{"formula": "ClF8OP", "sg": "Pna2_1", "xc": "diffusion Monte Carlo on cohesion (with LDA's fixed nodes, against r2SCAN+rVV10)", "cohesive energy correction ΔE_coh from diffusion quantum Monte Carlo [eV per atom]": -0.21}